{"formula": "Pb2HgS2I2", "sg": "C2/m", "case": "(010) surface, 4.4 Å film", "xc": "PET-MAD-S 1.6+D3(BJ) (machine-learned potential)", "surface energy [J/m²]": 0.26}
{"formula": "Sn2Zr3Se8", "sg": "C2/m", "case": "(110) surface, 20.0 Å film", "xc": "PBEsol", "surface energy [J/m²]": 0.38}
{"formula": "iridium trioxide (IrO3)", "sg": "R-3c", "case": "(11-20) face, 9.6 Å film", "xc": "PBEsol", "surface energy [J/m²]": 0.95}
{"formula": "Ca2Pd3Sb2", "sg": "C2/m", "case": "(100) face, 9.9 Å film", "xc": "HISS", "remark": "doubtful: it includes the strain energy of another functional's geometry", "surface energy [J/m²]": 0.76}
{"formula": "TiWN", "sg": "I4_1md", "case": "(110) face, 4.5 Å film", "xc": "PBEsol", "surface energy [J/m²]": 3.16}
{"formula": "ordered GeS0.5Te0.5", "sg": "P2_1/m", "case": "(010) face, 10.0 Å film", "xc": "SevenNet-l3i5 (machine-learned potential)", "surface energy [J/m²]": 0.19}
{"formula": "Mg2Cd2S3Se", "sg": "Cm", "case": "(010) surface, 6.2 Å film", "xc": "r2SCAN+D3(BJ)-ATM", "surface energy [J/m²]": 0.62}
{"formula": "Hf2S3", "sg": "C2/m", "case": "(010) face, 5.3 Å film", "xc": "r²SCAN", "surface energy [J/m²]": 0.70}
{"formula": "fcc palladium", "case": "(111) face, 13.4 Å film", "lab value": "Pd (fcc, Fm-3m): mean surface energy = 2.1 J/m²", "xc": "r2SCAN+rVV10", "remark": "doubtful: it includes the strain energy of another functional's geometry", "surface energy [J/m²]": 1.86}
{"formula": "Zr2CoNi", "sg": "P21/m", "case": "(010) surface, 4.0 Å film", "xc": "PBEsol", "surface energy [J/m²]": 2.08}
{"formula": "MgIn6Sn2", "sg": "P-3m1", "case": "(11-20) face, 7.8 Å film", "xc": "MACE-MPA-0 (machine-learned potential)", "surface energy [J/m²]": 0.30}
{"formula": "Mn2TiS4", "sg": "Cm", "case": "(010) face, 8.0 Å film", "xc": "HSE06", "remark": "doubtful: it includes the strain energy of another functional's geometry", "surface energy [J/m²]": 0.13}
{"formula": "HfZrCTe", "sg": "P-3m1", "case": "(11-20) surface, 7.0 Å film", "xc": "MACE-MPA-0 (machine-learned potential)", "surface energy [J/m²]": 1.43}
{"formula": "VFe4Pt5", "sg": "P4/mmm", "case": "(110) surface, 7.6 Å film", "xc": "PBEsol", "remark": "doubtful", "surface energy [J/m²]": 2.64}
{"formula": "ordered In0.6Ga0.4As0.4Sb0.6", "sg": "R3m", "case": "(11-20) face, 4.4 Å film", "xc": "LDA", "remark": "doubtful: it includes the strain energy of another functional's geometry", "surface energy [J/m²]": 0.49}
{"formula": "Cu2AlTeSe2", "sg": "Cmc2_1", "case": "(100) face, 5.9 Å film", "xc": "PET-MAD-S 1.6 (machine-learned potential)", "surface energy [J/m²]": 0.35}
{"formula": "InTeS", "sg": "P2_1/c", "case": "(110) face, 8.4 Å film", "xc": "MS-B86bl", "remark": "doubtful: it includes the strain energy of another functional's geometry", "surface energy [J/m²]": 0.17}
{"formula": "GdRu2B2", "sg": "Fddd", "case": "(001) face, 7.3 Å film", "xc": "HSE06", "remark": "doubtful: it includes the strain energy of another functional's geometry", "surface energy [J/m²]": 2.27}
{"formula": "ScSbTe", "sg": "I4/mmm", "case": "(100) face, 6.2 Å film", "xc": "r²SCAN", "surface energy [J/m²]": 0.74}
{"formula": "BaGa2Ge2", "sg": "I4/mmm", "case": "(100) surface, 13.4 Å film", "xc": "r2SCAN+D3(BJ)-ATM", "surface energy [J/m²]": 0.63}
{"formula": "W2B3", "sg": "Imm2", "case": "(100) face, 7.6 Å film", "xc": "N12", "remark": "doubtful: it includes the strain energy of another functional's geometry", "surface energy [J/m²]": 3.93}
{"formula": "Y2CS", "sg": "P6_3/mmc", "case": "(11-20) face, 7.3 Å film", "xc": "r2SCAN+rVV10", "remark": "doubtful: it includes the strain energy of another functional's geometry", "surface energy [J/m²]": 1.69}
{"formula": "potassium orthovanadate (K3VO4)", "sg": "I-42m", "case": "(100) face, 13.9 Å film", "xc": "HSE06", "surface energy [J/m²]": 0.36}
{"formula": "YFeB", "sg": "P4/nmm", "case": "(100) face, 12.3 Å film", "xc": "PBEsol", "surface energy [J/m²]": 2.12}